Calculated properties

Calculations on Mo(CO)6 adsorbed on a full inhibitor layer of butylphosphonic acid (bound by BuPO3H2 → PC4H10O3* + ½ H2; 5.4 per nm²) on W (110), bare (1.48 nm² cell) with r2SCAN+rVV10 (remark: not checked against measurements) yield a molecular adsorption energy (negative if bound) of -0.55 eV.
With optB88-vdW//r2SCAN+rVV10, we obtain for NH3 adsorbed on a full inhibitor layer of acetic acid (bound by AcOH + OH* → C2H3O2* + H2O; 3.4 per nm²) on OH-terminated amorphous SiO<sub>2</sub> (4.1 OH nm⁻²) (1.45 nm² cell) (remark: r2SCAN+rVV10 missed its lab check on layers' densities and losses; one patch of a glass that a learned potential made; the slab has a lower form) a molecular adsorption energy (negative if bound) of -0.60 eV.
Calculations on MoCl5 adsorbed on a full inhibitor layer of 3-hexyne (bound by hexyne → C6H9* + ½ H2; 2.8 per nm²), less one molecule per cell, on TiN (100), bare (1.78 nm² cell) with rev-vdW-DF2//r2SCAN+rVV10 (remark: not checked against measurements; its electronic state is in doubt) yield a molecular adsorption energy (negative if bound) of -4.52 eV.
With HSE06-D3(BJ)//r2SCAN+rVV10, we obtain for bis(ethylcyclopentadienyl)ruthenium adsorbed on a full inhibitor layer of ethanol (bound by EtOH + OH* → C2H5O* + H2O; 5.9 per nm²) on OH-terminated amorphous HfO<sub>2</sub> (6.7 OH nm⁻²) (1.19 nm² cell) (remark: not checked against measurements; one patch of a glass that a learned potential made) a molecular adsorption energy (negative if bound) of -0.86 eV.
Calculations on dichlorobis(cyclopentadienyl)hafnium adsorbed on a full inhibitor layer of aniline (bound by aniline → C6H6N* + ½ H2; 5.4 per nm²), less one molecule per cell, on Cu (111), bare (1.48 nm² cell) with optB88-vdW//r2SCAN+rVV10 (remark: not checked against measurements) yield a molecular adsorption energy (negative if bound) of -0.83 eV.
With optB88-vdW//r2SCAN+rVV10, we obtain for tricarbonyl(1,3-cyclohexadiene)ruthenium adsorbed on a full inhibitor layer of bis(dimethylamino)dimethylsilane (bound by SiMe2(NMe2)2 → SiC6H17N2* + ½ H2; 1.9 per nm²), less one molecule per cell, on Ru (0001), bare (1.57 nm² cell) (remark: not checked against measurements) a molecular adsorption energy (negative if bound) of -3.03 eV.
Calculations on tricarbonyl(cycloheptatriene)molybdenum adsorbed on Si(100)-(2×1), with one H on each dimer atom (1.18 nm² cell) with HSE06-D3(BJ)//r2SCAN+rVV10 (remark: not checked against measurements) yield a molecular adsorption energy (negative if bound) of -0.68 eV.
With ωB97M-V//r2SCAN+rVV10, we obtain for bis(ethylcyclopentadienyl)ruthenium adsorbed on a full inhibitor layer of butanethiol (bound by BuSH + OH* → C4H9S* + H2O; 3.1 per nm²), less one molecule per cell, on OH-terminated amorphous Ta<sub>2</sub>O<sub>5</sub> (4.7 OH nm⁻²) (1.27 nm² cell) (remark: not checked against measurements; one patch of a glass that a learned potential made; the slab has a lower form) a molecular adsorption energy (negative if bound) of -1.56 eV.
Calculations on Mo(CO)6 adsorbed on a full inhibitor layer of isopropanol (bound by iPrOH + OH* → C3H7O* + H2O; 3.6 per nm²) on OH-terminated amorphous Al<sub>2</sub>O<sub>3</sub> (7.2 OH nm⁻²) (1.11 nm² cell) with HSE06-D3(BJ)//r2SCAN+rVV10 (remark: not checked against measurements; one patch of a glass that a learned potential made; the slab has a lower form) yield a molecular adsorption energy (negative if bound) of -0.48 eV.
Calculations on trimethylaluminium adsorbed on a-Si<sub>3</sub>N<sub>4</sub> with 4.3 NH<sub>2</sub>/nm² and 4.3 NH/nm² (1.16 nm² cell) with optB88-vdW//r2SCAN+rVV10 (remark: not checked against measurements; one patch of a glass that a learned potential made; the slab has a lower form) yield a molecular adsorption energy (negative if bound) of -1.63 eV.
Calculations on H2 adsorbed on bare TiC(100) (1.21 nm² cell) with RPBE//r2SCAN+rVV10 (remark: not checked against measurements) yield a molecular adsorption energy (negative if bound) of 0.07 eV.
Calculations on triethylaluminium adsorbed on a full inhibitor layer of (dimethylamino)trimethylsilane (bound by SiMe3(NMe2) → SiC5H14N* + ½ H2; 2.0 per nm²), less one molecule per cell, on Mo (110), bare (1.54 nm² cell) with rev-vdW-DF2//r2SCAN+rVV10 (remark: not checked against measurements) yield a molecular adsorption energy (negative if bound) of -2.25 eV.
With optB88-vdW//r2SCAN+rVV10, we obtain for MoCl5 adsorbed on a full inhibitor layer of butanethiol (bound by BuSH + OH* → C4H9S* + H2O; 4.1 per nm²), less one molecule per cell, on amorphous WO<sub>3</sub> surface bearing 4.1 OH groups per square nanometer, a model of the native oxide on W metal (1.46 nm² cell) (remark: not checked against measurements; includes a rearrangement of the surface; one patch of a glass that a learned potential made) a molecular adsorption energy (negative if bound) of -1.55 eV.
With optB88-vdW//r2SCAN+rVV10, we obtain for MoOF4 adsorbed on Pt (111), bare (1.07 nm² cell) (remark: not checked against measurements; its electronic state is in doubt) a molecular adsorption energy (negative if bound) of -0.53 eV.
Calculations on tetrakis(dimethylamido)hafnium adsorbed on a full inhibitor layer of trimethoxy(propyl)silane (bound by Si(nPr)(OMe)3 + H* → SiC5H13O2* + CH4O; 2.0 per nm²), less one molecule per cell, on amorphous TiO2 with 4.1 OH per nm² (1.46 nm² cell) with optB88-vdW//r2SCAN+rVV10 (remark: not checked against measurements; one patch of a glass that a learned potential made) yield a molecular adsorption energy (negative if bound) of -1.26 eV.
Calculations on (cyclopentadienyl)trimethoxohafnium adsorbed on wurtzite-structure (B4) CoO(0001) with 5.7 bridging OH per nm², standing in for the native oxide of cobalt (1.40 nm² cell) with optB88-vdW//r2SCAN+rVV10 (remark: not checked against measurements; includes a rearrangement of the surface; this method nearly closes the oxide's gap) yield a molecular adsorption energy (negative if bound) of -2.20 eV.
Calculations on tricarbonyl(1,3-cyclohexadiene)ruthenium adsorbed on hydroxylated monoclinic ZrO<sub>2</sub>(-111) with 4.5 bridging OH nm⁻² (1.33 nm² cell) with HSE06-D3(BJ)//r2SCAN+rVV10 (remark: not checked against measurements) yield a molecular adsorption energy (negative if bound) of -1.00 eV.